Simulation summary

CuZrSi in Pnma by r²SCAN => width of the central 80% of the occupied Cu d states 2.23 eV